First-principles data

Calculations on Ti₂FeNi₂Sn₂ in No. 122 with DFT-PBE yield a V/N of 15.8 Å3/atom. Calculations on HgAs in Cmce (no spin) with DFT-PBE yield a D_calc of 7.14 g cm⁻³ and a cohesion energy of 1.51 eV atom⁻¹. With vdW-DF-cx, we obtain for ordered Zr₀.₅Ti₀.₅Se₂S in No. 6 a calculated smallest direct bandgap minus fundamental bandgap of an isolated layer of 0.17 eV, an IP of the freestanding monolayer of 5.36 eV, a vacuum-level shift from one side of a freestanding layer to the other of 0.17 eV, a calculated band gap shift of the free-standing single layer relative to the bulk of 0.03 eV and an areal magnetization of an isolated monolayer of 0 μB per nm². With r²SCAN+U, we obtain for Ba2BiFeO6 in Fm-3m a D_calc of 7.47 g cm⁻³ and an energy relative to the most stable decomposition products of -26 meV/atom.